Calculated properties

amorphous In-Zn oxide (In:Zn = 1:5), O atom (bonded to 2 In and 2 Zn; 2.92 Å from the defect) at an O vacancy holding two H (charge +2; as one H on metal and a hydroxyl; the missing O was bonded to 4 Zn; nearest metals Zn at 1.7 Å, Zn at 2.0 Å, Zn at 2.2 Å, Zn at 2.6 Å and In at 3.1 Å) by LAK on r2SCAN geometries (remark: such values missed their lab check; a learned potential made the glass; includes a lasting rearrangement of the glass) => ¹⁷O NMR quadrupolar coupling parameter C_Q 2.10 MHz
one adsorbed Au atom on an Pt(100) substrate by RPBE (remark: the same calculation in r2SCAN+rVV10 missed its lab check on barriers) => ΔE$_{hop}$, easy direction 0.508 eV, activation barrier for atomic exchange between the adatom and the surface layer 0.558 eV
product complex of the gas-phase protolysis Ru(acac)2(CO)2 + HCl → Ru(acac)Cl(CO)2 + Hacac, singlet; Hacac: acetylacetone (enol), acac: acetylacetonate by ωB97X-D3(BJ) => length of the Ru–O bond that is cleaved in the reaction 2.16 Å, MBO(Ru–O) for the bond broken during the reaction 0.19, length of the H–Cl bond that is cleaved in the reaction 4.32 Å, MBO(H–Cl) for the bond broken during the reaction 0.00, r_Ru–Cl (bond formed during the reaction) 2.36 Å, ruthenium-chlorine bond order from Mayer analysis for the bond that the reaction forms 0.94
ordered Hf$_{0.5}$Zr$_{0.5}$O$_2$ [Pc], nitrogen substitutional on oxygen, on the O site with 2 Hf + 1 Zr neighbours at a mean 2.11 Å, net spin 1 μB at charge +2 and 0 μB at charge +1, in a metastable form at charge +1 by HSE06 + one-dimensional multiphonon theory (remark: the host also self-traps holes; such values missed their lab check badly, and real capture can be far faster) => hole capture cross-section σ$_p$ at room temperature via direct multiphonon emission, defect charge q = +1 before capture 6.2e-19 cm², hole capture cross-section σ$_p$ at 150 K via direct multiphonon emission, defect charge q = +1 before capture 6.1e-20 cm², hole capture cross-section σ$_p$ at 450 K via direct multiphonon emission, defect charge q = +1 before capture 2.6e-18 cm², direct multiphonon rate coefficient for hole capture at room temperature into the defect with initial charge q = +1 4.6e-12 cm³/s, local Arrhenius activation energy of the cross-section for capturing a hole at charge +1, near 300 K 0.09 eV
cleavage of the Si-H bond of SiH(GeH$_3$)$_2$-H (a cluster model of SiGe) by F⁻ with NH$_4$⁺ in aqueous solution, 3 further explicit waters, etchant at 1 mol/L, its parts already together, associative path by ωB97M-V/SMD//B3LYP-D4 (remark: this method missed its lab check) => ΔG of the reactant complex vs. separated reactants (25 °C) 27.4 kJ/mol, ΔG of TS1 for Si-F bond formation at 25 °C with respect to the separate reactants 65.8 kJ/mol, ΔG(separated reactants → intermediate adduct) at 25 °C 48.5 kJ/mol, G(TS2) − G(separated reactants) for the Si–H bond-breaking and H-transfer step at 25 °C 98.7 kJ/mol, ΔG$_{PC}$ relative to isolated reactants (T = 25 °C) -8.5 kJ/mol
a-Si$_3$N$_4$ terminated by F (4.3 nm⁻²) and NH (4.3 nm⁻²), O atom (in O2; bonded to O, and to Si of the surface) of reacted O3 (split into O (on N) and O2 (on Si)), coverage 0.86 per nm² by HSE06 ΔSCF on r2SCAN+rVV10 geometries (remark: its lab check passed, but had no case like this; one small patch, and a learned potential made the glass; the surface is metastable, as it has a lower form; other products may be lower) => O 1s core-level binding energy (CLBE, from the surface's pre-adsorption vacuum level, aligned to one measured peak) 537.87 eV
breaking of the Ge–H bond in GeH$_3$-H by aqueous NH$_2$O⁻, 3 further explicit waters, etchant at 1 mol/L, direct path with no adduct by ωB97M-V/C-PCM//B3LYP-D4 (remark: this method missed its lab check) => ΔG of the reactant complex vs. separated reactants (25 °C) 30.1 kJ/mol, Gibbs energy with respect to the infinitely separated reactants of the intermediate with the bond cleaved and a new group attached to the centre at 25 °C 119.8 kJ/mol, ΔG of TS2 vs. separated reactants (H transfer, 25 °C) 117.4 kJ/mol, ΔG$_{PC}$ relative to isolated reactants (T = 25 °C) 12.4 kJ/mol
4H-SiC(0001), with one OH on each top Si atom, ordered monolayer of the aminosilane C16H21NSi (O-H* + R-SiMe2(NMe2) → O-SiMe2R* + HNMe2, R = biphenyl-4-yl), 2.44 molecules per nm², 1 per cell by BEEF-vdW on rev-vdW-DF2 geometries (remark: this kind of calculation missed its lab check; on the hexagonally stacked one of this polytype's two terraces; such changes were mostly too negative; the uncoated slab has two close forms, which differ in work function) => vacuum level shift ΔE$_{vac}$ on coating, excluding band bending -0.05 eV
gallium arsenide (GaAs), platinum substitutional on gallium, charge 0, spin 3/2, about Td symmetry, nucleus: Pt with 4 As at 2.44 Å, part of the defect and with the most spin by HSE06 (remark: transition-metal guests' couplings missed their lab check; the ground state is unsure; much of the isotropic part may be the PAW potential's error; the orbital term is left out, and may be large) => ¹⁹⁵Pt hyperfine A-tensor eigenvalue closest to zero -479 MHz, ¹⁹⁵Pt hyperfine A-tensor eigenvalue of intermediate magnitude -479 MHz, largest-magnitude principal value of the ¹⁹⁵Pt hyperfine tensor -479 MHz, core-polarization term of ¹⁹⁵Pt A$_{iso}$ -434 MHz
α-cristobalite SiO$_2$(101) with a single-silanol density of 4.9 nm⁻², band of the bend of OH bonded to Hf (mixed with the torsion of OH bonded to Si; one mode per cell) at the reacting site after the step Hf-O-H* + ZrCl4 → Hf-O-ZrCl3* + HCl (earlier: HfCl4 binds at O-H and loses Cl as HCl, then H2O replaces the grafted group's Cl with OH, releasing HCl (three times)), 1.6 nm² cell by PBEsol (remark: not checked against measurements; the product may have lower forms; rough, from few k-points) => absolute IR intensity A per cell (E ∥ surface, both directions summed) 81 km/mol
indium phosphide (InP) [F$\bar{4}$3m], ordered N-for-P substitution (1 per 8 P sites), neutral In8P7N cell of symmetry F-43m, in shear on (111) along [11-2], other stresses relaxed by PBEsol => true shear stress at a shear strain of 21% 3.24 GPa, true shear stress at a shear strain of 24.5% 3.44 GPa, true shear stress at a shear strain of 26.2% 3.49 GPa, true shear stress at a shear strain of 27.3% 3.51 GPa, true shear stress at a shear strain of 28% 3.51 GPa, true shear stress at a shear strain of 28.4% 3.47 GPa
diffusive transport of tantalum along the Σ3[1$\bar{1}$0](112) symmetric tilt GB in rhodium (fcc) by RPBE (remark: the same calculation in r2SCAN missed its lab check) => Ta_Rh–V_Rh pair migration barrier along [1$\bar{1}$0] 1.13 eV, Ta_Rh–V_Rh pair migration barrier along [11$\bar{1}$] 1.27 eV, Ta interstitial(cy) migration barrier along [1$\bar{1}$0] 0.70 eV, Ta interstitial(cy) migration barrier along [11$\bar{1}$] 0.74 eV
reaction AlCl* → Al* + Cl* on Al/Rh-terminated RhAl(110) precovered with 4.9 AlCl per nm², 1.01 nm² cell by optB88-vdW//rev-vdW-DF2 (remark: the same calculation in rev-vdW-DF2 missed its lab check on clean surfaces' barriers; an adsorbed state may be short-lived; the barrier may be too high, as the path starts above the reactants' lowest state) => reverse activation energy relative to the separately adsorbed products 0.46 eV
slab of Ge(111) whose top-layer atoms are each capped with one H, etch step (*Ge)SiH3 + HF(g) → *GeH + SiH3F(g) (HF breaking the last Si-Ge back bond), 1.25 nm² cell by transition-state theory on HSE06-D3(BJ)//r2SCAN+rVV10 with a CCSD(T) cluster correction (remark: r2SCAN+rVV10 missed its lab check on barriers) => log10 of the elementary-step rate per free surface site in s⁻¹ from the gas at p = 1 Torr and T = 25 °C -24.2, log10 of the elementary-step rate per free surface site in s⁻¹ from the gas at p = 1 Torr and T = 250 °C -12.8, log10 of the elementary-step rate per free surface site in s⁻¹ from the gas at p = 1 Torr and T = 600 °C -6.6, log10 of the rate constant in s⁻¹ for reaction from the adsorbed state at 25 °C -16.1
diamond cubic Si [Fd-3m], S on Si's site next to Se on Si's site, net spin 0 μB at charge +2 and 1 μB at charge +1 by r2SCAN (remark: such barriers missed their lab check, and real ones can be far lower) => E$_b$ (Marcus), electron capture, q = +2 1.32 eV, classical thermal barrier for hole capture from the 1D configuration-coordinate model, starting charge state +1 1.65 eV, nonradiative hole capture barrier in the Marcus approximation, charge state +1 before capture 2.10 eV
B3-type ZnO:Sc with cation-site occupancies of 12.5% Sc and 6.25% compensating vacancies, stress-free, one quasi-random Zn39Sc6O48 cell by LDA (remark: not checked against measurements) => energy relative to the wurtzite phase 25.6 meV per formula unit
elementary step Ru(CH$_3$C(O)CHC(CH$_2$)O)* ⟶ Ru* + CH$_3$C(O)CHC(CH$_2$)O* on Al/Ru-terminated RuAl(110) by RPBE//rev-vdW-DF2 (remark: the saddle has no imaginary mode on a rigid slab) => E$_a$ from the adsorbed reactant 0.79 eV
α-Al2O3 [R-3c], Au on Al's site, charge +1, spin 1/2, about C1 symmetry, nucleus: O with 3 Al at 1.91 to 2.08 Å and 1 Au at 2.01 Å, 2.01 Å from the atom with the most spin by r2SCAN on HSE06 geometries (remark: in a test radical the isotropic part was over 25% off the all-electron value) => isotropic hyperfine interaction with the oxygen-17 nucleus -17.9 MHz, ¹⁷O anisotropic HFCC A$_{aniso}$ (A∥ = A$_{iso}$ + 2A_aniso) -6.53 MHz
cristobalite-like GeSe$_2$ [I$\bar{4}$2d], tantalum at an interstitial site by r2SCAN+rVV10 (remark: the spin is unsure; a lower state may be missing) => on-site magnetic moment of Ta in the +2 charge state, integrated over the PAW sphere 0.59 Bohr magnetons, on-site magnetic moment of Ta in the 0 charge state, integrated over the PAW sphere 0.55 Bohr magnetons, on-site magnetic moment of Ta in the -2 charge state, integrated over the PAW sphere 0.53 Bohr magnetons
amorphous In-Ga-Zn-O (In:Ga:Zn = 1:4:1), O atom (of a hydroxyl; neighbours Zn at 1.96 Å (which has 4 O), Ga at 2.12 Å (5 O), In at 2.52 Å (6 O); H at 0.961 Å; 0.96 Å from the defect) at interstitial H (charge -1; as a hydroxyl; nearest metals Ga at 2.4 Å, Zn at 2.4 Å, Ga at 2.5 Å, Ga at 2.5 Å and In at 2.8 Å) by r2SCAN (remark: such values missed their lab check; a learned potential made the glass; metals trap two of the electrons, and in HSE06 such forms are almost never as stable as charge +1) => ¹⁷O NMR quadrupolar coupling parameter C_Q -6.53 MHz, quadrupolar asymmetry 0.84
the gas-phase dissociation CHF2CF2CHF2 → CHF2CF2CF2 + H, parent molecule: 1,1,2,2,3,3-hexafluoropropane by CCSD(T)//ωB97X-D3(BJ) (remark: not checked against measurements) => ΔE$_{diss}$(0 K) 4.39 eV
gallium nitride (GaN), beryllium at an interstitial site adjacent to an arsenic substitutional on nitrogen, charge +2, atom: Ga with 3 N at 1.89 to 2.02 Å, 1 As at 2.26 Å and 1 Be at 2.58 Å, 2.3 Å from the defect by PBEsol ΔSCF on r2SCAN geometries (remark: such values missed their lab check, which had only other elements) => E$_B$(Ga 2p) − E$_B$(Ga 2p, perfect crystal) 0.86 eV
amorphous In-Ga-Zn-O (In:Ga:Zn = 3:2:1), In atom (bonded to 6 O at 2.04 to 2.39 Å), defect-free, quenched sample 5 by r2SCAN (remark: such values missed their lab check, which had only other elements; a learned potential made the glass) => ¹¹⁵In quadrupole coupling C_Q (eQV_zz/h) -272 MHz, quadrupolar asymmetry 0.56
Ga_1 on clean InAs(110) by r2SCAN+rVV10 => d(ad–As), shortest, most stable site 2.81 Å, height above the topmost atom of the clean surface at the most stable adsorption site 0.66 Å, Bader charge at the lowest-energy site 0.35 e, absolute Hirshfeld spin moment of the adatom at its most stable site 0.19 Bohr magnetons
amorphous Ga-Zn oxide (Ga:Zn = 5:1), O atom (neighbours Ga at 1.84 Å (which has 4 O), Ga at 1.95 Å (4 O), Ga at 2.09 Å (4 O); 1.99 Å from the defect) at an O vacancy (charge +2; the missing O was bonded to 3 Ga; nearest metals Ga at 1.7 Å, Ga at 2.4 Å, Ga at 2.7 Å, Ga at 2.9 Å and Ga at 3.2 Å) by LAK with a full core hole on r2SCAN geometries (remark: such values missed their lab check; a learned potential made the glass) => change in oxygen K-edge X-ray absorption onset energy from that of the same atom without the defect -0.19 eV, defect-induced shift of the same atom's O K-edge absorption centroid -0.55 eV
one adsorbed Mn atom on an W(211) substrate by PBEsol => d(ad–W), shortest, most stable site 2.48 Å, height above the topmost atom of the clean surface at the most stable adsorption site 1.13 Å, Bader charge at the lowest-energy site 0.13 e, absolute Hirshfeld spin moment of the adatom at its most stable site 3.41 Bohr magnetons
hydroxylated monoclinic ZrO$_2$(001) (bridging OH density 7.5 nm⁻²), band of the bend of OH bonded to two Zr (the 2nd highest in wavenumber of 4 such; one mode per cell) at the reacting site before the step O-H* + SiMe3(NMe2) → O-SiMe3* + HNMe2, 1.1 nm² cell by PBEsol (remark: such values missed their lab check in r2SCAN+rVV10) => harmonic normal-mode frequency 650 cm^-1
protolytic elimination of HCl from SiCl(CH$_3$)$_3$ + CH$_3$SH to form Si(CH$_3$)$_3$(SCH$_3$) in the gas phase by PBE0-D3(BJ)//ωB97X-D3(BJ) (remark: the same calculation in ωB97M-V missed its lab check on activation energies) => activation enthalpy at 298 K relative to the separated reactants on the singlet surface 126.1 kJ/mol
iridium silicide (IrSi) [Pnma], vacancy-mediated calcium diffusion, on Si's site, paired with a vacancy of Si, axes b < a < c, rich limits set by the pure elements or spontaneous vacancies, ignoring other compounds by optB86b-vdW on r2SCAN geometries (remark: the same calculation in r2SCAN missed its lab check; the whole cell distorts, so it may depend on the cell's size; may not be converged with the cell's size; an upper bound; diffusion in real samples may be far faster) => activation energy of diffusion with equilibrium vacancies, Ir-rich 2.61 eV, activation energy of diffusion with equilibrium vacancies, Si-rich 3.91 eV
a shorted capacitor of wurtzite Al0.67Sc0.33N (0001) on Pt(111) and under W(110), 8 cation planes thick, ordered alloy with zigzag chains of the rarer cation, fcc Pt and bcc W strained to fit the film, abrupt single-domain model, polarized toward the top interface, at the interface that the polarization points toward by r2SCAN+rVV10 (remark: not checked against measurements; an electrode reconstructed) => number of contacts per unit area between film Sc and electrode W atoms 16.9 per nm², shortest contact distance between film Sc and electrode W atoms 2.81 Å, mean contact distance between the film's scandium and the electrode's tungsten atoms 3.49 Å
amorphous gallium zinc oxide with an atomic Ga:Zn ratio of 2:1, O atom (bonded to 1 Ga and 2 Zn at 1.83 to 1.96 Å), defect-free, quenched sample 7 by HSE06 on r2SCAN geometries (remark: such values missed their lab check; a learned potential made the glass) => ¹⁷O NMR quadrupolar coupling parameter C_Q 5.46 MHz
indium gallium zinc oxide (InGaZnO$_4$) [P2/m], antisite zinc on the gallium sublattice adjacent to a lithium substitutional on zinc, Ga and Zn ordered in rows, charge -1, spin 1/2, about C1 symmetry, nucleus: Zn with 4 O at 1.97 to 1.99 Å, 1.97 Å from the atom with the most spin by r2SCAN on HSE06 geometries => ⁶⁷Zn quadrupolar coupling constant C$_Q$ -4.93 MHz, Voronoi atomic spin population ρ 0.005 electrons